crystal	space group	system	theory	remark	result
α-NaAsF₆	-	-	GW (G0W0 from PBE)	-	calculated smallest direct gap 10.53 eV
tetragonal BaSnHf₂O₆	P4/mmm	-	GGA-PBEsol	doubtful	hole effective mass mh* harmonically averaged over directions 0.850 mₑ
InGaSbAs	R3m	-	r²SCAN	-	density of states within about 0.2 eV of the Fermi energy 0.035 states/eV per atom
orthorhombic CoCuAl	Fmmm	-	r²SCAN	-	density of states within about 0.2 eV of the Fermi energy 0.563 states/eV per atom; spin polarisation of the electronic states near the Fermi level -36.64 %; maximum site-projected spin moment 1.529 Bohr magnetons
rhombohedral YGaO₃	R3̄c	-	HSE06@PBE	-	calculated smallest direct gap 5.274 eV
rhombohedral Mg₂Cd₂SeTe₃	R3m	-	PET-MAD-S 1.6 (machine-learned potential)	-	volume 32.7 Å^3/atom
rhombohedral BaFe₂HfO₆	R3	-	GGA-PBEsol	doubtful	electron effective mass m* 6.22 mₑ
hexagonal NbW₃S₈	P6̄m2	+2.4% biaxial strain in the (0001) plane	GFN1-xTB (tight binding)	-	volume 17.6 Å^3/atom